Computed values

compound, space group, case, theory, remark, result
isolated W atom on suspended pristine bilayer SiO2 (hexagonal), -, -, r²SCAN+rVV10, this method missed its lab check; the top is a crossing of two electronic states, transition-state energy for penetration relative to the free atom 1.01 eV
"bare Si0.5Ge0.5(100), with buckled dimers (p(2×2))", -, "surface Ge atom (bonded to 2 Si and Ge, and to Ru of the adsorbate; 0.7 Å below the adsorbate-free surface's top heavy atom) beside intact adsorbed Ru(EtCp)2, coverage 0.82 per nm²", r²SCAN on r²SCAN+rVV10 geometries, "one random arrangement of the alloy; partly dissociated, with a bond stretched by over 18%", Q_Bader of Ge (ground state) -0.10 e; Bader charge of Ge with the core hole (hole charge included) -0.61 e
a-Ga-Zn-O (cation ratio Ga:Zn = 2:1), -, "O atom (bonded to 2 Ga and 1 Zn; 3.56 Å from the defect) at interstitial H (charge -1; as a hydroxyl; nearest metals Ga at 2.4 Å, Zn at 2.4 Å, Zn at 2.5 Å, Ga at 3.0 Å and Ga at 3.4 Å)", r2SCAN, "not checked against measurements; a learned potential made the glass; metals trap two of the electrons; includes a lasting rearrangement of the glass; without the cell's charged background, about 0.2 eV higher per unit of positive charge; with the core hole its sign may differ", initial-state oxygen 1s core-electron binding energy minus its mean value in the film without defects 0.51 eV; change in the atom's initial-state O 1s binding energy on introducing the defect 0.62 eV
Sb_Hf substitutional defect in amorphous Hf41Si11N48, -, site-averaged, PBEsol on r²SCAN geometries, not checked against measurements; a learned potential made the glass, energy of substitution with Sb and Hf chemical potentials taken from the bulk elements 3.93 eV
rock salt Zn0.67Mg0.33O with La on 4.17% of the cation sites and compensating vacancies on 2.08% of the cation sites, -, "stress-free, one quasi-random Zn29Mg16La2O48 cell", HSE06 on r²SCAN+rVV10 geometries, the same calculation in r2SCAN+rVV10 missed its lab check, relative energy (wurtzite phase = 0) 126.9 meV per formula unit
volume diffusion of carbon in iridium, -, -, RPBE, the same calculation in r2SCAN missed its lab check, "Arrhenius activation energy for diffusion, including any point-defect formation term 1.49 eV"
second transition state in the aqueous cleavage of the Si-Si bond of Si(OSiH3)(SiH3)2-SiH3 (a cluster model of silicon under its native oxide) by OH⁻, -, "3 further explicit waters, etchant at 1 mol/L, associative path; at this point: Si-Si breaks", ωB97M-V/SMD//B3LYP-D4, -, Wiberg bond order between the central Si and the leaving Si 0.06; q_IAO(leaving Si) -0.28 e
ordered ZnSe0.25S0.75, P-43m, "N-for-S substitution (NS), ordered alloy", DD-RSH-CAM, -, distance between N and its nearest neighbor S in the +3 charge state 1.68 Å; nitrogen displacement from the lattice site in the +3 charge state 0.94 Å; distance between N and its nearest neighbor S in the +2 charge state 1.66 Å; nitrogen displacement from the lattice site in the +2 charge state 1.20 Å; distance between N and its nearest neighbor Se in the +1 charge state 1.97 Å; nitrogen displacement from the lattice site in the +1 charge state 1.10 Å
HF2⁻-mediated Si–O bond scission in the SiO2 model cluster Si(OSiH3)F2-OSiH3 in water, -, "1 M etchant, 4 more waters treated explicitly, associative channel", ωB97M-V/C-PCM//B3LYP-D4, "this method missed its lab check; the change with temperature is unreliable; rough, as its top isn't a saddle", log10 of the Eyring rate constant per bond (s⁻¹) at 80 °C and 1 M etchant 6.3
gas-phase ligand-exchange reaction SiF4 + SiH(CH3)3 → SiHF3 + SiF(CH3)3, -, -, ωB97M-V//ωB97X-D3(BJ), not checked against measurements, ΔH of reaction at 298 K -12.7 kJ/mol; molar Gibbs energy change on reaction at 100 °C and a pressure of 1 bar -18.4 kJ/mol; molar Gibbs energy change on reaction at 200 °C and a pressure of 1 bar -19.8 kJ/mol; molar Gibbs energy change on reaction at 300 °C and a pressure of 1 bar -21.3 kJ/mol; molar Gibbs energy change on reaction at 400 °C and a pressure of 1 bar -22.8 kJ/mol
the reaction CCNH* → CCN* + H* on Pt(111), -, -, harmonic transition-state theory on rev-vdW-DF2, this method missed its lab check on barriers, "log10 of the forward rate constant in s⁻¹ at 200 °C 3.5; log10 of the forward rate constant in s⁻¹ at 300 °C 5.2; log10 of the forward rate constant in s⁻¹ at 400 °C 6.4; log₁₀(k_−1/s⁻¹), reverse step, per site with θ = 1 for each reacting adsorbate, T = 300 °C 3.4"
wurtzite GaN, P63mc, "Si-N pair (Si_{Ga}–N_{i}), charge +1, spin 1/2, about Cs symmetry, nucleus: Si with 4 N at 1.69 to 1.78 Å, part of the defect, 2.61 Å from the atom with the most spin", HSE06, the isotropic part lacks core polarization, Fermi-contact hyperfine coupling a for silicon-29 -103 MHz; axial spin-dipolar term b of the ²⁹Si A-tensor (A∥ = a_iso + 2b) -8.67 MHz
adsorbate-free (111) surface of CoSi2 with Si/Co/Si as its top three atomic layers, -, "surface Co atom (bonded to 7 Si, and to Hf of the adsorbate; 0.6 Å below the adsorbate-free surface's top heavy atom; one of 3 alike) beside intact adsorbed HfCp(NMe2)3, areal coverage of 0.91 per square nanometer", r²SCAN ΔSCF on r²SCAN+rVV10 geometries, "its lab check passed, but had no case like this; partly dissociated, with a bond stretched by over 18%; its calibration, in a metal, may not carry over", "Co 2p3/2 core-level binding energy (CLBE, Fermi-level reference, aligned to one measured peak) 778.40 eV"
monoclinic HfO2, P21/c, "W on Hf's site next to a vacancy of Hf, net spin 0 μB at charge 0 and 1 μB at charge -1", r2SCAN, "one charge is never the lowest (negative U); the carrier changes its orbital on the way; one vibration describes it poorly; from an extrapolated curve; such barriers missed their lab check, and real ones can be far lower", "classical thermal barrier for electron capture from the 1D configuration-coordinate model, starting charge state 0 0.01 eV; Marcus activation energy for electron capture by the defect in charge state 0 0.11 eV"
rhombohedral TiBaO3, -, Pd interstitial (Pd_{i}), DD-RSH-CAM, a lower state may be missing; a further charge may be stable; this method missed its lab check, "maximum stable charge state, q_max 4 e; lowest thermodynamically stable charge state 0.00 e"
volume diffusion of oxygen in molybdenum, -, -, rev-vdW-DF2, "the same calculation in r2SCAN missed its lab check; the path in the bulk is nearly flat, and its top is unsure", diffusion barrier of interstitial O 0.07 eV
argutite (GeO2), -, "Cr-for-Ge substitution (CrGe), charge -1, spin 3/2, about D2h symmetry, nucleus: O with 2 Ge at 1.84 Å and 1 Cr at 1.96 Å, 1.96 Å from the atom with the most spin, mean of 2 alike", HSE06, -, "¹⁷O A_iso 4.68 MHz; axial component of the ¹⁷O hyperfine tensor, (A∥ − A_iso)/2 -0.88 MHz; electric quadrupole interaction constant eQV_zz/h of O-17 7.32 MHz; EFG asymmetry (V_xx − V_yy)/V_zz 0.39; spin density integrated over the atom's Voronoi cell 0.019 electrons; s contribution to the site's PAW-sphere spin magnetisation -0.002 electrons"
HF-mediated Nb–O bond scission in the Nb2O5 model cluster NbO(OH)2-ONbO(OH)2 in water, -, "3 additional explicit waters, etchant concentration 1 mol/L, via initial coordination of the entering group to the metal", ωB97M-V/SMD//B3LYP-D4, "this method missed its lab check; includes the metal's uptake of water; the metal may hold too few waters; forms with a further bridge, which can be much lower, were left out", "electronic energy of the pre-reaction complex with respect to the separated reactants -98.0 kJ/mol; electronic energy of the first transition state (Nb–F bond formation with hydrogen transfer) with respect to the isolated reactants -85.8 kJ/mol; electronic energy, with respect to the isolated reactants, of the intermediate with the bond unbroken and a new group other than H2O bound to the metal centre -145.7 kJ/mol; ΔE_elec of the Nb–O bond-breaking transition state TS2 vs. separated reactants -101.7 kJ/mol; product complex (PC) electronic energy relative to infinitely separated reactants -110.7 kJ/mol"
a-In-Ga-O (cation ratio In:Ga = 1:1), -, "O atom (bonded to 2 In and 2 Ga; to 2 In and 1 Ga without the defect; 3.97 Å from the defect) at an O vacancy holding one H (charge -1; as H on metal; the missing O was bonded to 1 In and 2 Ga; nearest metals Ga at 1.7 Å, In at 2.0 Å, Ga at 3.0 Å, Ga at 3.5 Å and Ga at 3.5 Å)", HSE06 on r²SCAN geometries, "such values missed their lab check; a learned potential made the glass; it may ionize in a larger cell; metals trap two of the electrons, and in HSE06 such forms are almost never as stable as charge +1; includes a lasting rearrangement of the glass", ¹⁷O quadrupole coupling constant (C_Q) 2.27 MHz
interstitial Ge in amorphous Mo2C, -, "largest interstitial voids as initial sites, relaxed, arithmetic mean over sites", RPBE on r²SCAN geometries, the same calculation in r2SCAN missed its lab check; a learned potential made the glass; some hops end in hardly any well; some hops don't start from their lowest state; single hops understate the barrier to diffusion, "migration barrier of the lowest-energy single hop, relative to its starting site 1.77 eV; dissolution energy at the saddle point of the lowest-barrier hop, relative to bulk Ge 2.98 eV"
Sn on Ga's site with added H near the interface of amorphous HfO2 on amorphous InGa3Zn2O8, -, 1.2 Å into the amorphous InGa3Zn2O8 from interface 1, r2SCAN, one site in one model; includes a wider rearrangement of the stack; its depth differs with its charge; not checked against measurements, "E_b(H) at constant q = 0 (vs. free H atom, E_b > 0 means bound) 3.03 eV"
wurtzite AlN, P63mc, "Mg on Al's site next to Zr on Al's site, charge -1, spin 1/2, about Cs symmetry, nucleus: Zr with 5 N at 1.99 to 2.73 Å, part of the defect and with the most spin", DD-PBE0 on HSE06 geometries, "hardly checked against measurements for such a metal; the orbital term is left out, and may be large; the isotropic part lacks core polarization", "b(⁹¹Zr) (axial hf coupling, A∥ = a + 2b) 19.1 MHz"
amorphous SiO2 on amorphous InGaZnO4 (model 2), -, In atom (bonded to 6 O at 2.05 to 2.33 Å; 4.0 Å from the defect's centre; 1.7 Å into the amorphous InGaZnO4 from the interface) at N on O's site with added H (charge +5; spin moment 1 μB; 0.9 Å into the amorphous InGaZnO4 from the interface) in a stack, r²SCAN ΔSCF on HSE06 geometries, atoms' shifts narrowly missed their lab check; one small model of the interface; the mean of any spin-split line; includes a wider rearrangement of the stack; an unsure alignment; atoms move off their sites, In 3d CLS vs. mean BE inside defect-free a-InGaZnO4 1.22 eV
(110)-oriented GaP with a clean surface, -, "etch step (*P)2(*PBr)GaBr → the surface without it + GaBr(g) (GaBr leaving; once the site has reacted with 1 Br2), 1.25 nm² slab cell", r²SCAN+rVV10, not checked against measurements; a spin crossing wasn't calculated; it's only for a move to another site; the saddle may be that of another motion, "max_(i<j) (E_j − E_i) along the reaction path, including desorption 3.17 eV"
OH-terminated amorphous SiO2 (4.1 OH nm⁻²), -, "band of the symmetric C-H stretch of CH3 bonded to N (2 modes per cell) at the reacting site before the step (O)2Hf(NEtMe)2* + H2O → (O)2Hf(NEtMe)(OH)* + HNEtMe (earlier: Hf(NEtMe)4 binds at O-H and loses NEtMe as HNEtMe, then the grafted group loses NEtMe as HNEtMe to another O-H), 1.5 nm² per periodic cell", r²SCAN+rVV10, "such values missed their lab check in r2SCAN+rVV10; one small patch, and a learned potential made the glass", harmonic vibrational frequency (intensity-weighted average) 2951 cm⁻¹; anharmonic frequency (Morse estimate) 2815 cm⁻¹; harmonic frequency ω of the deuterated analog (D for H) 2119 cm⁻¹
a-In-Ga-O (cation ratio In:Ga = 1:2), -, "O atom (bonded to 3 In and 1 Ga; to 2 In and 1 Ga without the defect; 2.42 Å from the defect) at interstitial H (charge -1; as a hydroxyl; nearest metals Ga at 2.3 Å, Ga at 2.5 Å, In at 2.5 Å, Ga at 2.9 Å and In at 3.0 Å)", r2SCAN, "such values missed their lab check; a learned potential made the glass; metals trap two of the electrons, and in HSE06 such forms are almost never as stable as charge +1; includes a lasting rearrangement of the glass", ¹⁷O quadrupole coupling constant (C_Q) -3.99 MHz; electric-field-gradient (EFG) asymmetry η 0.46
NiCl2/Al(CH3)2Cl/H2 thermal ALD of NiAl (dosed in that order) on Al-terminated NiAl(100), -, "doses: 10 Pa for 2 s then 100 Pa for 10 s then 100 Pa for 10 s, with 5 s purges", a mean-field microkinetic model on r²SCAN+rVV10//rev-vdW-DF2 (worse than guessing on published processes), "this model missed its lab check; growth may be false or begin too cold, as the functionals may put it too far downhill; growth from the precursor alone may be false; saturation is unsure, as dense layers rebuild the surface; self-limited growth, with solid C favoured; the amount may depend on the film's assumed reach", net areal density of Al atoms added per cycle at 300 °C 17 atoms/nm²; net areal density of Ni atoms added per cycle at 300 °C 12 atoms/nm²
diffusion of the interstitial N along the coincidence interface of C54 TiSi2(001) with two sheets of graphene, -, "matched at 1:4 surface cells, rotated by 0.1°, graphene strained by -2.8% and -3.4%, with a the shortest axis and c the longest", r²SCAN+rVV10, the same calculation in r2SCAN missed its lab check; an idealized interface, "defect segregation energy, E_seg, from the TiSi2 bulk to the boundary (negative for attraction) -1.93 eV"
interstitial In in amorphous WO3, -, "defect charge +3, ensemble average over cells", DD-PBE0 on r²SCAN geometries, "not checked against measurements; a learned potential made the glass; may be too low, as a lower state was found", "E_m (10 Å, from lowest-energy site) 2.69 eV"
1T-HfS2, P-3m1, Pd on Hf's site, DD-RSH-CAM, a further charge may be stable, "maximum stable charge state, q_max 0.00 e"
the reaction SiH2I2* → SiH2I* + I* on Co/Si-terminated CoSi(100) precovered with 20.5 Co per nm², -, 1.17 nm² cell, harmonic transition-state theory on r²SCAN+rVV10//rev-vdW-DF2, the same calculation in rev-vdW-DF2 missed its lab check on clean surfaces' barriers; the energy of spin polarization is rev-vdW-DF2's; an adsorbed state may be short-lived; the slab's lower magnetic state isn't used; further bonds break past the saddle, "log₁₀(k_−1/s⁻¹), reverse step, per site with θ = 1 for each reacting adsorbate, T = 300 °C -14.6"
RhSi, Pnma, Cd-for-Si substitution (CdSi), r2SCAN, not checked against measurements, dissolution energy of Cd with elemental bulk Cd and Si as reference states 2.69 eV